Computed values

Cs₂HF (112̄0) (No. 166), film 6.5 angstroms in thickness | HSE06@PBE | theoretical energy band gap 3.1 eV
Au3In (I4/mmm), (100) surface, 8.3 Å film | DFT-PBE (remark: doubtful: it includes the strain energy of another functional's geometry) | surface energy γ 0.7 J/m2
Hf3ZrS8 (P-3m1) | PBE+D3(BJ) | unit cell dimension a 7.216 Å | length of lattice vector c 5.745 Å | mass per unit volume 5.661 g/cm3 | average distance from each atom to its closest neighbor 2.538 Å | average interlayer distance d 5.745 Å
Cu₅PtCo (0 1 0) (No. 8), film 5.2 angstroms in thickness | DFT-PBEsol | surface energy γ 2.0 J/m2
Sr₂Cl₂BrI (112̄0) (No. 160), film 9.6 angstroms in thickness | PBE+D3 (remark: doubtful: it includes the strain energy of another functional's geometry) | surface energy γ 0.3 J/m2
wurtzite AlN (P63mc), (11-20) surface, 6.2 Å film | DFT (LDA) (remark: doubtful: it includes the strain energy of another functional's geometry) | surface energy γ 2.5 J/m2
AgCuAl2, (110) film, about 8 Å thick, with Ni for the outermost Ag | DFT-PBE | work function Φ 3.6 eV
chalcopyrite ZGP | DFT-r2SCAN (remark: doubtful: it includes the strain energy of another functional's geometry) | formation enthalpy -0.3 eV atom⁻¹; vs experimental value: formation enthalpy -0.251 eV/atom
SiSn (0 1 0) (No. 8), 6.3 Å layer with hydrogen surface passivation | DFT-r2SCAN | theoretical energy band gap 1.5 eV
Re₂Na₂AsP (No. 99), V_As× defect, +3% biaxial (001) strain, 24-atom supercell, elemental reference states | DFT-PBE | formation enthalpy 3.1 eV
PbSi₉ (112̄0) (No. 160), film 7.9 angstroms in thickness | DFT-r2SCAN | surface energy γ 1.3 J/m2
NiClI (No. 160), atomically thin sheet, layer number N = 1 | DFT (LDA) | net magnetization 0.6 μB/atom
GeSi9 (I-4), C substituting for Ge, 1 in 4 | DFT (LDA) (remark: doubtful: the k-points may have missed a band edge, or a crossing of bands) | theoretical maximum gap around the Fermi energy 0.590 eV | theoretical energy gap between occupied and unoccupied states 0.590 eV
AlSnAu₃La (No. 10) | PET-OMAD-S (machine-learned potential) | volume 21 Å3/atom
Ni₂BaP₂ (1 0 1) (No. 139), film 3.8 angstroms in thickness | DFT-PBE | work function Φ 4.3 eV
AgNi₂MgGe₂ (No. 31) | PET-OMat-S (machine-learned potential) | volume 15 Å3/atom